Within LAK on r²SCAN geometries, an O atom (bonded to 2 In and 2 Ga; 2.97 Å from the defect) at an O vacancy holding one H (charge -1; as H on metal; the missing O was bonded to 1 In, 1 Ga and 1 Zn; nearest metals Ga at 1.8 Å, Zn at 2.1 Å, In at 2.6 Å, Zn at 2.7 Å and Zn at 3.3 Å) in amorphous InGaZnO4 (remark: such values missed their lab check; a learned potential made the glass; it may ionize in a larger cell; metals trap two of the electrons, and in HSE06 such forms are almost never as stable as charge +1; includes a lasting rearrangement of the glass) is found to have an oxygen-17 quadrupolar coupling C_Q of 2.63 MHz.